{"formula": "KSb", "sg": "P21/c", "xc": "r2SCAN+rVV10", "elastic shear modulus [GPa]": 8, "Young's modulus [GPa]": 21}
{"formula": "Ba3P2F4", "sg": "P2/c", "xc": "r²SCAN", "elastic shear modulus [GPa]": 20, "Young's modulus [GPa]": 52}
{"formula": "NaFe4Sb12", "sg": "Im-3", "xc": "r²SCAN", "elastic shear modulus [GPa]": 51, "Young's modulus [GPa]": 123}
{"formula": "cubic NbLi3Te4", "sg": "P-43m, cubic", "xc": "r²SCAN", "elastic shear modulus [GPa]": 4, "Young's modulus [GPa]": 10}
{"formula": "rhombohedral Co3Mn2", "sg": "R-3m, rhombohedral", "xc": "r²SCAN", "elastic shear modulus [GPa]": 102, "Young's modulus [GPa]": 252}
{"formula": "rhombohedral Al2Ru3MnZr6O2", "sg": "R-3m, rhombohedral", "xc": "r²SCAN", "elastic shear modulus [GPa]": 92, "Young's modulus [GPa]": 234}
{"formula": "Li2RhGeO6", "sg": "Pnn2", "xc": "r²SCAN", "elastic shear modulus [GPa]": 69, "Young's modulus [GPa]": 174}
{"formula": "tetragonal Hg8Pd5Te2", "sg": "P-4m2, tetragonal", "xc": "r2SCAN+rVV10", "elastic shear modulus [GPa]": 19, "Young's modulus [GPa]": 54}
{"formula": "rhombohedral WAlO3", "sg": "R-3, rhombohedral", "xc": "r²SCAN", "elastic shear modulus [GPa]": 168, "Young's modulus [GPa]": 420}
{"formula": "Li2Se", "sg": "Pnma", "xc": "r²SCAN", "elastic shear modulus [GPa]": 17, "Young's modulus [GPa]": 45}
{"formula": "MgV4O5", "sg": "C2/m", "xc": "r2SCAN+U", "elastic shear modulus [GPa]": 82, "Young's modulus [GPa]": 206}
{"formula": "TiNiGe", "sg": "P3m1", "xc": "r²SCAN", "elastic shear modulus [GPa]": 91, "Young's modulus [GPa]": 230}